harmonic transition-state theory on optB88-vdW//rev-vdW-DF2 gives the reaction Ru(EtCp)(dmpd)* → Ru(cyclo[C(CHCH3)CHCHCHCH])(dmpd)* + H* on Ru(0001) precovered with 0.6 dmpd per nm² (1.59 nm² cell, dmpd: 2,4-dimethylpentadienyl) (remark: the same calculation in rev-vdW-DF2 missed its lab check on clean surfaces' barriers; may be too fast, as any rise to the separated fragments isn't counted) a lg(k_fwd/s⁻¹) at 200 °C of 8.9, a lg(k_fwd/s⁻¹) at 300 °C of 9.6 and a lg(k_fwd/s⁻¹) at 400 °C of 10.1.